Simulation summary

[r2SCAN+rVV10] tetragonal TiAl(001) on a monoclinic La2SiO5(010) substrate: shortest nearest-neighbour distance across the interface = 1.93 Å, interfacial dipole shift = 2.88 eV
[r2SCAN+rVV10] Ta(110)/LaScO3(001) (orthorhombic perovskite type) interface: interfacial distance = 1.85 Å
[r2SCAN+rVV10] Sb(0001)/La2O3(0001) (A-type sesquioxide type) interface: interfacial distance = 2.95 Å
[r2SCAN+rVV10 with HSE06 band edges] orthorhombic BaMgF4(010) grown on rhombohedral BiFeO3(11-20): valence band offset (film relative to the substrate) = -3.89 eV, conduction band offset (film relative to the substrate) = 2.19 eV